First-principles data

crystal; space group; case; theory; remark; result
wurtzite zinc monoxide; #186; substitutional Ru on the Zn site (Ru_Zn), charge 0, spin 2, about Cs symmetry, nucleus: Ru with 4 O at 2.08 to 2.21 Å, part of the defect and with the most spin; HSE; not checked against measurements; "CQ(¹⁰¹Ru) -187 MHz; nuclear quadrupole coupling asymmetry η 0.39"
wurtzite gallium mononitride; #186; pair made of substitutional As on the N site and substitutional B on the Ga site (As_N–B_Ga), charge +1, spin 1/2, about Cs symmetry, nucleus: Ga with 3 N at 1.92 to 1.93 Å and 1 As at 2.31 Å, 2.31 Å from the atom with the most spin; PBEsol on HSE06 geometries; the isotropic part lacks core polarization; "isotropic hyperfine parameter a(⁶⁹Ga) -26.9 MHz; b(⁶⁹Ga) (axial hf term, A∥ = a + 2b) 3.87 MHz"
cubic nickel; #225; kink in the {100}-microfaceted close-packed step (A step) on the (111) surface, unreconstructed kinked (659) surface with 8.1 Å terraces and a kink every 8.6 Å, mean over Ni sites with CN = 9 (r_cut = 2.94 Å); GGA-PBEsol; -; "atomic shift from the bulk-truncated position perpendicular to the vicinal plane (positive toward the vacuum) -0.03 Å; average relative bond-length change Δd/d_bulk -0.7 %; occupied d-band center relative to the Fermi level -1.84 eV; local magnetic moment 0.69 μ_B"
H_i in a-In-Ga-Zn-O (In:Ga:Zn = 2:1:3); -; per-site values, averaged; HSE06 (relaxed in HSE06) + transition-state theory with r2SCAN prefactors; "a learned potential made the glass; not checked against measurements; only 11 of 28 sites gave a value; in r2SCAN it would probably ionise first at some sites; a larger cell would probably lower r2SCAN's barrier at most sites"; log10(k/s⁻¹) for the lowest-barrier M–H → hydroxyl conversion at 100 °C, q = -1 0.5
4H-carborundum; -; pair made of C on the Si site and the C self-interstitial (C_Si–C_i), 4H polytype, charge +1, spin 1/2, on the quasi-cubic site of Si, about Cs symmetry, nucleus: C with 1 C at 1.52 Å and 3 Si at 1.88 to 1.98 Å, 1.52 Å from the atom with the most spin, mean of 2 alike; r2SCAN on HSE06 geometries; -; atomic spin population (Voronoi partitioning) 0.024 electrons
one P atom on suspended monolayer hexagonal BN with a single B vacancy, its 3 rim atoms substituted with O; -; -; rev-vdW-DF2 on r2SCAN+rVV10 geometries; barely checked against measurements; "energy released on binding the free atom at its most stable site 0.17 eV; deepest-site energy referenced to an adatom on the defect-free sheet -0.01 eV"
tetragonal zirconium(IV) silicate; #141; pair made of substitutional Al on the Si site and interstitial H (Al_Si–H_i), most favourable atomic arrangement for each defect charge; r²SCAN; not checked against measurements; "lowest principal elastic dipole moment at charge 0 (positive sign: defect expands the lattice) 3.8 eV; middle principal value of the elastic dipole tensor Pij at q = 0 (positive = expands the crystal) 9.3 eV; elastic dipole tensor, max. principal value (q = 0, > 0 for expansion) 12.4 eV"
a-Si2N2O; -; reaction Si-O + CH3OH → Si-OCH3 + H-O of one molecule with one Si-O bond, in the final state after cleaving one typical 1.64 Å bond of a 128° Si–O–Si bridge, attacked Si center with 1 O and 3 N ligands, leaving O linked to 2 Si; r2SCAN+rVV10; "a learned potential made the glass; other bonds change too; the attacked bond doesn't fully break"; "Bader atomic charge Q of the attacked silicon centre 3.13 e; net Bader charge on the departing O -1.52 e; AIM charge on the oxygen atom from the reactant molecule -1.40 e; Bader charge q(H) of the transferred atom 0.65 e"
amorphous In-Ga-Zn oxide (In:Ga:Zn = 1:3:6); -; "Zn atom (with a share of the trapped electrons; neighbours O at 1.97, 2.03 and 2.12 Å; nearest metal Zn at 2.53 Å; 1.76 Å from the defect) at an O vacancy holding one H (charge -1; as H on metal; the missing O was bonded to 1 In, 1 Ga and 2 Zn; nearest metals Zn at 1.6 Å, Zn at 1.8 Å, Ga at 2.2 Å, In at 2.3 Å and Zn at 2.6 Å)"; HSE06 ΔSCF on r2SCAN geometries; "not checked against measurements; a learned potential made the glass; it may ionize in a larger cell; metals trap two of the electrons, and in HSE06 such forms are almost never as stable as charge +1; without the cell's charged background, about 0.2 eV higher per unit of positive charge"; Zn 2p core-level shift (CLS) from the mean Zn binding energy in the pristine film -0.39 eV
EtSH adsorbed on bare rutile GeO2(110); -; molecular adsorbate, areal density 0.93 nm⁻²; r2SCAN+rVV10; -; "distortion energy of the surface on adsorption 0.49 eV; adsorbate contribution to the deformation energy 0.14 eV; interaction energy of the deformed adsorbate and surface -2.24 eV; nonlocal correlation contribution to the adsorption energy (dispersion) -0.41 eV"
Ge(100)-(2×1) with each dimer carrying OH on one atom and H on the other, OH always on the same side of the row; -; reaction O-H* + MgCp2 → O-Mg(C5H5)* + CpH (first ligand exchange), slab model with a 1.28 nm² lateral cell; transition-state theory on rev-vdW-DF2//r2SCAN+rVV10; "r2SCAN+rVV10 missed its lab check on barriers; a higher saddle may lie on the way"; "log₁₀ of the first-order rate constant for reaction from the adsorbed state, in s⁻¹, at 100 °C 8.2; log₁₀ of the first-order rate constant for reaction from the adsorbed state, in s⁻¹, at 200 °C 8.7; log₁₀ of the first-order rate constant for reaction from the adsorbed state, in s⁻¹, at 300 °C 9.1; log₁₀ of the first-order rate constant for reaction from the adsorbed state, in s⁻¹, at 400 °C 9.4"
the reaction BH3* → BH2* + H* on Mo(321) precovered with 1.8 acac per nm²; -; 1.67 nm² cell, acac: acetylacetonate; optB88-vdW//rev-vdW-DF2; "the same calculation in rev-vdW-DF2 missed its lab check on clean surfaces' barriers; the layer has a lower arrangement that the search missed; the clean surface's cell may differ in width"; ΔETS relative to the clean surface (gas-phase reference for both) -0.13 eV
rhombohedral lanthanum aluminium oxide; -; pair made of substitutional N on the O site and substitutional Si on the Al site (N_O–Si_Al), q = +1, point group C1; PBEsol at r2SCAN's lattice; -; "⟨d(Si–O)⟩ over 5 O neighbors of the defect Si 1.825 Å; length of the defect's N-Si bond 1.833 Å"
solid Cr(C10H9)2 (C10H9 has SMILES Cc1cc2cccc[c-]2c1); -; molecular solid crystallizing in P21/c, primitive cell containing 2 formula units; r2SCAN+rVV10//rev-vdW-DF2; the same calculation in rev-vdW-DF2 missed its lab check on differences between like compounds; "E_sub (no ZPE or thermal corrections) 126.1 kJ/mol; ΔH_subl at T = 298 K 121.2 kJ/mol"
(2×2)-O/Ir(111), 0.25 ML in fcc hollow sites; -; band of the symmetric Ir-O stretch of OH bonded to two Ir (one mode per cell) at the reacting site after the step Ru(EtCp)2 → C14H17Ru* + H* (Ru(EtCp)2 dissociates at a C-H bond of an ethyl's CH3), computational cell 1.0 nm² in area; GGA-PBEsol; "not checked against measurements; the product may have lower forms"; out-of-plane IR intensity per cell 0.0 km/mol
3C-SiC (F-43m) containing 1.5×10²¹ cm⁻³ of substitutional S_C (3.12% of the C sublattice); -; regularly spaced neutral dopants, constrained to the pristine r2SCAN cell, no SO coupling; LAK on r2SCAN geometries; not checked against measurements; impurity scattering potential for electrons (rms matrix element times cell volume) at q = 1.44 Å⁻¹ and 0.00 eV from the conduction band edge 140 eV Å³
V_O plus 2 N replacing 2 neighboring O, near the a-ZrO2/a-Al2O3 heterointerface; -; 0.1 Å into the a-Al2O3 from interface 1; HSE; "one site in one model; a metastable level; involves a charge at which two N have bonded as N2 or its anion; a nearby site is lower; a lower state of another sort isn't counted; includes a wider rearrangement of the stack; this method missed its lab check"; trap energy ET − EV for the +5/+4 transition, with respect to the a-ZrO2 valence band 2.17 eV
bare (010) face of beta-Ga2O3; -; "surface Ga atom (bonded to 3 O, and to F of the adsorbate; 0.1 Å below the adsorbate-free surface's top heavy atom; one of 2 alike) beside reacted WF6 (split into F5W (on Ga and O) and F (on Ga)), surface coverage 0.73 nm⁻²"; PBEsol ΔSCF on r2SCAN+rVV10 geometries; "its lab check passed, but had no case like this; the surface is metastable, as it has a lower form; other products may be lower"; binding energy offset of the gallium 2p3/2 photoemission peak from the substrate's own peak 0.13 eV
In-Zn-O in the amorphous phase (In:Zn at. ratio 2:1); -; O atom (bonded to 3 In at 2.02 to 2.12 Å), defect-free, melt-quenched sample 5; HSE06 on r2SCAN geometries; "such values missed their lab check; a learned potential made the glass"; nuclear quadrupole coupling constant C_Q of ¹⁷O 4.92 MHz
amorphous InGaZnO_x (In/Ga/Zn molar ratio 3/1/1); -; "In atom (bonded to 6 O; 3.44 Å from the defect) at an O vacancy holding one H (charge -1; as H on metal; the missing O was bonded to 2 In and 2 Zn; nearest metals Zn at 1.9 Å, In at 2.2 Å, In at 2.3 Å, Zn at 2.3 Å and Zn at 3.0 Å)"; LAK on r2SCAN geometries; "such values missed their lab check, which had only other elements; a learned potential made the glass; it may ionize in a larger cell; metals trap two of the electrons, and in HSE06 such forms are almost never as stable as charge +1"; ¹¹⁵In quadrupole coupling C_Q (eQV_zz/h) -252 MHz
HfZrO4; Pc; Y on Hf's site next to a vacancy of O, polar orthorhombic phase, Hf and Zr in alternate (001) planes, charge 0, spin 1/2, on the O site with 2 Hf and 1 Zr at a mean 2.11 Å, about C1 symmetry, nucleus: O with 2 Hf at 2.08 to 2.34 Å and 2 Zr at 2.17 to 2.22 Å, 2.22 Å from the atom with the most spin; HSE; -; "principal component of A(¹⁷O) with the smallest absolute value -8.56 MHz; ¹⁷O HFC principal value Aii (second largest in magnitude) -8.72 MHz; ¹⁷O HFC principal value Aii (greatest in magnitude) -21.9 MHz; core correction A1c to the ¹⁷O Fermi-contact hyperfine coupling 2.84 MHz"
interstitially incorporated Ag in H-containing amorphous SiOCN (11% H); -; q = 0 e, averaged over the simulation cells; r²SCAN; the glass is a bond-switching model; "Q_Bader(Ag) at the saddle point of the migration path 0.11 e; total magnetic moment at the transition state of migration 1 μ_B; Ag nearest-neighbor distance at the top of the migration barrier 2.32 Å; saddle-point strain energy of the amorphous network during migration 0.48 eV"
monoclinic hafnium(IV) oxide; -; pair made of substitutional Ti on the Hf site and interstitial N (Ti_Hf–N_i), M_tot = 1 μ_B at q = -2, M_tot = 0 μ_B at q = -3, metastable state at q = -2; r²SCAN; "one charge is never the lowest (negative U); the same atoms are lower as another defect; such barriers missed their lab check, and real ones can be far lower"; "Eb,n (classical, CC diagram, q = -2 before capture) 0.26 eV; Marcus-theory energy barrier to electron capture, initial charge -2 0.12 eV"
single oxygen vacancy with 2 extra H near the amorphous HfO2/amorphous SiO2 heterointerface (model 2); -; 0.3 Å into the a-HfO2 from interface 1; HISS; "one site in one model; a lower structure may be missing; the passivant doesn't stay bonded at the defect; includes a wider rearrangement of the stack; an unsure charge correction; not checked against measurements"; "energy required to remove 2 H as free atoms, with EF at the VBM of amorphous HfO2 11.33 eV; E_bind(2 H) referenced to free atoms, positive for binding, at EF = midgap of a-HfO2 4.97 eV"
Li-Ti co-doped h-BN-like GaN (4.17% Li, 8.33% Ti of cation sites), constrained to be planar; -; zero stress, one Ga42Ti4Li2N48 special quasirandom structure (SQS); r2SCAN+rVV10; not checked against measurements; "a-axis lattice constant 3.321 Å; lattice parameter c 4.630 Å"
(01-12) facet of InF3; -; reaction In* + 3 F* + 2 NMe3(g) → In vacancy + InF3(NMe3)2(g) at a top In atom (originally bonded to 6 F), periodic surface cell, 1.17 nm² in area; rev-vdW-DF2//r2SCAN+rVV10; not checked against measurements; energy of the overall reaction per atom removed 1.47 eV
SiO2 (amorphous, free surface OH: 1.4 nm⁻²); -; "etch step (*O)SiF3 + HCl(g) → *OH + SiClF3(g) (HCl breaking the last Si-O back bond; once the site has reacted with 2 HF), surface Si with pre-reaction bonds to F of 1.56, 1.57 and 1.58 Å and to O of 1.59 Å, of which the 1.59 Å one breaks, lateral cell area 1.45 nm²"; HSE06-D3(BJ)//r2SCAN+rVV10 with a ωB97M-V cluster correction; "r2SCAN+rVV10 missed its lab check on barriers; one patch of a glass that a learned potential made; one site of one small amorphous model; the surface is metastable, as it has a lower form"; "intrinsic activation barrier (referenced to the adsorbed reactants) 1.39 eV; ΔE‡ measured from the separated reactants 1.17 eV; reverse barrier from the adsorbed products 1.01 eV; effective barrier (largest energy rise from an earlier to a later state along the pathway, including desorption) 1.39 eV"
bixbyite yttrium sesquioxide; -; pair made of substitutional F on the O site and substitutional Zr on the Y site (F_O–Zr_Y), charge -1, spin 1/2, on the Y site with 6 O at a mean 2.28 Å, about C1 symmetry, nucleus: Y with 5 O at 2.22 to 2.35 Å and 1 F at 2.31 Å, with the most spin; r2SCAN on HSE06 geometries; -; atomic spin population (Voronoi partitioning) 0.202 electrons
Al4Sb3As; P-43m; C on Sb's site, an ordered alloy, with the pure elements as reservoirs; rev-vdW-DF2 with HSE06 band edges; not checked against measurements; "formation energy for EF in the middle of the band gap 1.07 eV; favored charge state for the Fermi level at the gap center -1 e"
V_Si near the SiO2/Si(001) interface, model 3; -; depth 2.1 Å in Si (interface 1), site coordinated by 4 Si; HSE; "one site in one model; the defect moves or rebonds away from this site; its rebonding leaves an atom further out short of a bond"; "net spin polarization N↑ − N↓ in charge state +2 0.00 μ_B; d_min(Si–Si) across the vacancy, q = +2 2.39 Å"
TaAl3; I4/mmm; D022 structure, in compression along [001], other stresses relaxed; r²SCAN; -; "strain energy at 12% compressive strain 218.7 meV atom⁻¹; strain energy at 14% compressive strain 293.1 meV atom⁻¹; strain energy at 15% compressive strain 330.8 meV atom⁻¹; strain energy at 16% compressive strain 367.8 meV atom⁻¹"
amorphous InGaZnO4 with a low mass density of 4.75 g cm⁻³; -; "O atom (bonded to 2 In, 1 Ga and 1 Zn; 3.38 Å from the defect) at an O vacancy (charge +2; the missing O was bonded to 1 In and 3 Zn; nearest metals Zn at 2.0 Å, Zn at 2.5 Å, In at 2.5 Å, Zn at 2.9 Å and Zn at 3.2 Å)"; LAK on r2SCAN geometries; "such values missed their lab check; a learned potential made the glass"; nuclear quadrupole coupling constant C_Q of ¹⁷O 3.37 MHz